DFT results

B diffusion along the Σ7 (321)[-111] symmetric tilt grain boundary in bcc Mo by DFT (r2SCAN) (remark: this method missed its lab check) -> diffusion activation energy along [-111], including any defect formation 0.78 eV, diffusion activation energy along [1-45], including any defect formation 3.50 eV, minimum activation energy over directions, referenced to bulk diffusion -0.51 eV, activation energy of the triple product sδD_gb minus that of bulk diffusion (easiest direction) -3.37 eV
H diffusion along the Σ11 (113)[1-10] symmetric tilt grain boundary in fcc Ir by DFT (PBEsol) (remark: the same calculation in r2SCAN missed its lab check) -> diffusion activation energy along [1-10], including any defect formation 0.23 eV, diffusion activation energy along [33-2], including any defect formation 0.63 eV, minimum activation energy over directions, referenced to bulk diffusion -0.19 eV, activation energy of the triple product sδD_gb minus that of bulk diffusion (easiest direction) -0.57 eV
S diffusion along the coincidence interface of Rh(111) with Ti-terminated TiN(111), matched at 16:13 surface cells, rotated by 13.9°, TiN strained by -0.4% and -0.4% by RPBE (remark: the same calculation in r2SCAN missed its lab check; an idealized interface; may depend on the cell's width) -> diffusion activation energy along [-101], including any defect formation 2.37 eV, diffusion activation energy along [1-21], including any defect formation 2.37 eV, minimum activation energy over directions, referenced to bulk diffusion 0.30 eV, activation energy of the triple product sδD_gb minus that of bulk diffusion (easiest direction) -0.36 eV
Ni diffusion along the coincidence interface of Rh(111) with β-Si3N4(0001), matched at 25:3 surface cells, rotated by 30°, Si3N4 strained by 2% and 2% by DFT (r2SCAN) (remark: this method missed its lab check; an idealized interface) -> diffusion activation energy along [-101], including any defect formation 2.68 eV, diffusion activation energy along [1-21], including any defect formation 2.68 eV, minimum activation energy over directions, referenced to bulk diffusion -0.76 eV, activation energy of the triple product sδD_gb minus that of bulk diffusion (easiest direction) -1.09 eV
Mo diffusion along the Σ13 (31-40)[0001] symmetric tilt grain boundary in hcp Ru by DFT (r2SCAN) (remark: this method missed its lab check) -> diffusion activation energy along [0001], including any defect formation 2.99 eV, diffusion activation energy along [5-720], including any defect formation 3.09 eV, minimum activation energy over directions, referenced to bulk diffusion -2.27 eV, activation energy of the triple product sδD_gb minus that of bulk diffusion (easiest direction) -2.65 eV
N transport along the coincidence interface of Mo(110) with Ru(0001), commensurate 15:16 supercell, rotated 24.7°, with Ru strained 3%/0.9% by RPBE (remark: the same calculation in r2SCAN missed its lab check; an idealized interface) -> diffusion activation energy along [-111], including any defect formation 1.18 eV, diffusion activation energy along [1-12], including any defect formation 1.18 eV, minimum activation energy over directions, referenced to bulk diffusion 0.50 eV, activation energy of the triple product sδD_gb minus that of bulk diffusion (easiest direction) -0.27 eV
C diffusion in the Cu bulk by r²SCAN+rVV10 (remark: the same calculation in r2SCAN missed its lab check) -> Q (formation + migration) 1.18 eV
C diffusion in the Σ9 symmetric tilt grain boundary of fcc Au with (221) boundary plane and [1-10] tilt axis by RPBE (remark: the same calculation in r2SCAN missed its lab check) -> diffusion activation energy along [1-10], including any defect formation 0.45 eV, diffusion activation energy along [11-4], including any defect formation 0.61 eV, minimum activation energy over directions, referenced to bulk diffusion -0.04 eV, activation energy of the triple product sδD_gb minus that of bulk diffusion (easiest direction) -0.54 eV
O diffusion along the coincidence interface of Ru(0001) with O-terminated α-quartz SiO2(0001), near-coincidence 13:4 cell, rotated through 13.9°, SiO₂ layer under -0.9% and -0.9% in-plane strain by RPBE (remark: the same calculation in r2SCAN missed its lab check; an idealized interface; some host atoms leave their sites in the lowest form; may depend on the cell's width) -> diffusion activation energy along [2-1-10], including any defect formation 2.17 eV, diffusion activation energy along [01-10], including any defect formation 2.17 eV, minimum activation energy over directions, referenced to bulk diffusion 1.18 eV, activation energy of the triple product sδD_gb minus that of bulk diffusion (easiest direction) -2.12 eV
Ir self-diffusion along the coincidence interface of Ir(111) with bcc Ta(110), commensurate 6:5 supercell, rotated 19.5°, with Ta strained 0.8%/-1.3% by DFT (r2SCAN) (remark: this method missed its lab check; an idealized interface; metastable, as the host can rebuild around the defect) -> diffusion activation energy along [-101], including any defect formation 2.91 eV, diffusion activation energy along [1-21], including any defect formation 2.99 eV
Ga diffusion in bulk Rh by DFT (r2SCAN) (remark: this method missed its lab check) -> Q (formation + migration) 3.37 eV
Si diffusion along the coincidence interface of Mo(001) with TiN(001), near-coincidence 8:9 cell, rotated through 45°, TiN layer under -0.7% and -0.7% in-plane strain by DFT (r2SCAN) (remark: this method missed its lab check; an idealized interface) -> diffusion activation energy along [010], including any defect formation 3.50 eV, diffusion activation energy along [-100], including any defect formation 3.50 eV, minimum activation energy over directions, referenced to bulk diffusion -0.73 eV, activation energy of the triple product sδD_gb minus that of bulk diffusion (easiest direction) -2.59 eV
migration of thorium in the plane of the coincidence interface between Ir(111) and the Ti-terminated (111) face of TiN, near-coincidence 16:13 cell, rotated through 13.9°, TiN layer under 0.8% and 0.8% in-plane strain by RPBE (remark: the same calculation in r2SCAN missed its lab check; an idealized interface) -> diffusion activation energy along [-101], including any defect formation 2.65 eV, diffusion activation energy along [1-21], including any defect formation 2.65 eV, minimum activation energy over directions, referenced to bulk diffusion -0.21 eV, activation energy of the triple product sδD_gb minus that of bulk diffusion (easiest direction) -0.84 eV
W self-diffusion along the Σ5 (001) twist grain boundary in bcc W by RPBE (remark: the same calculation in r2SCAN missed its lab check) -> diffusion activation energy along [310], including any defect formation 2.27 eV, diffusion activation energy along [-130], including any defect formation 2.27 eV, minimum activation energy over directions, referenced to bulk diffusion -2.60 eV
In diffusion along the coincidence-site-lattice interface between Cu(111) and β-Si₃N₄(0001), near-coincidence 9:1 cell, rotated through 0°, Si₃N₄ layer under -0.3% and -0.3% in-plane strain by RPBE (remark: the same calculation in r2SCAN missed its lab check; an idealized interface) -> diffusion activation energy along [-101], including any defect formation 1.39 eV, diffusion activation energy along [1-21], including any defect formation 1.39 eV, minimum activation energy over directions, referenced to bulk diffusion -0.08 eV, activation energy of the triple product sδD_gb minus that of bulk diffusion (easiest direction) -0.48 eV
C diffusion along the coincidence interface of Ru(0001) with β-Si3N4(0001), matched at 25:3 surface cells, rotated by 30°, Si3N4 strained by 2.6% and 2.6% by RPBE (remark: the same calculation in r2SCAN missed its lab check; an idealized interface) -> diffusion activation energy along [2-1-10], including any defect formation 1.50 eV, diffusion activation energy along [01-10], including any defect formation 1.50 eV, minimum activation energy over directions, referenced to bulk diffusion 0.11 eV, activation energy of the triple product sδD_gb minus that of bulk diffusion (easiest direction) -1.06 eV